| Compound | Case | Functional | Remark | Result |
|---|---|---|---|---|
| isolated neutral Na–W atom pair | lowest-lying state found, rV(r)/(Z_1Z_2) in atomic units | scalar-relativistic r2SCAN | not checked against measurements; lacks spin-orbit coupling, which matters here | screening function (1.5 Å apart) 0.00169; screening function (1.6 Å apart) 0.00125; screening function (1.8 Å apart) 0.000663; screening function (2 Å apart) 0.000315; screening function (2.2 Å apart) 9.19e-05; screening function (2.4 Å apart) -5.28e-05 |
| an isolated pair of neutral Pd and Cd atoms | lowest electronic state found, the interaction energy over the bare nuclei's repulsion | scalar-relativistic r2SCAN | not checked against measurements | screening function (2.4 Å apart) -8.89e-05 |
| Ne + Ne system (two neutral atoms in free space) | lowest-lying state found, rV(r)/(Z_1Z_2) in atomic units | scalar-relativistic r2SCAN | this method missed its lab check on noble gases' repulsion below 80 eV | screening function (2.4 Å apart) 4.9e-05; screening function (2.6 Å apart) 2.88e-06 |
| an isolated pair of neutral N and Cl atoms | lowest electronic state found, the interaction energy over the bare nuclei's repulsion | scalar-relativistic r2SCAN | not checked against measurements | screening function (0.8 Å apart) 0.0319; screening function (0.9 Å apart) 0.0192; screening function (1 Å apart) 0.0107; screening function (1.1 Å apart) 0.00514; screening function (1.2 Å apart) 0.00164; screening function (1.3 Å apart) -0.000536 |